## tungsten diselenide (WSe2), W PKA, 2H polytype, bonded to 6 Se, 150-atom cell at 0 K, r2SCAN+rVV10 lattice, recoil about 3° off [10-10] and 65° from a bonded neighbour, impact parameter 1.5 Å to the W atom 2.9 Å ahead
r2SCAN molecular dynamics results
maximum displacement of the primary knock-on atom after a recoil of 6.91 eV: 1.03 Å
maximum displacement of the primary knock-on atom after a recoil of 11.9 eV: 1.82 Å
maximum displacement of the primary knock-on atom after a recoil of 14.3 eV: 1.92 Å
maximum displacement of the primary knock-on atom after a recoil of 17.2 eV: 2.03 Å
maximum displacement of the primary knock-on atom after a recoil of 20.6 eV: 2.16 Å
maximum displacement of the primary knock-on atom after a recoil of 24.8 eV: 2.42 Å

## boron nitride (BN) (space group F-43m, #216), N PKA, primary knock-on atom with 4 bonds to B, initial velocity along [1 0.08 0.09], 55° from head-on with a bonded neighbor, aimed 0.5 Å wide of the N atom 3.6 Å ahead, 184-atom system at 0 K
r2SCAN molecular dynamics results
maximum displacement of the primary knock-on atom after a recoil of 11.9 eV: 0.95 Å
maximum displacement of the primary knock-on atom after a recoil of 17.2 eV: 1.25 Å
maximum displacement of the primary knock-on atom after a recoil of 20.6 eV: 1.48 Å
maximum displacement of the primary knock-on atom after a recoil of 24.8 eV: 1.85 Å
maximum displacement of the primary knock-on atom after a recoil of 27.1 eV: 2.02 Å
maximum displacement of the primary knock-on atom after a recoil of 29.7 eV: 3.20 Å